{"compound": "CaF₅Ti", "space_group": "P2₁/c, #14", "method": "HSE", "magnitude of the largest Ti magnetic moment within atomic spheres [μ_B]": 0.70}
{"compound": "Cs3HgMn2Cl9", "space_group": "R-3m", "method": "HSE", "magnitude of the largest Mn magnetic moment within atomic spheres [μ_B]": 4.48}
{"compound": "Ag₂AuF₃", "space_group": "C2/m, #12", "method": "HSE", "magnitude of the largest Ag magnetic moment within atomic spheres [μ_B]": 0.45, "magnitude of the largest F magnetic moment within atomic spheres [μ_B]": 0.13}
{"compound": "F₆KRb₂", "space_group": "Pm, #6", "method": "HSE", "magnitude of the largest F magnetic moment within atomic spheres [μ_B]": 0.49}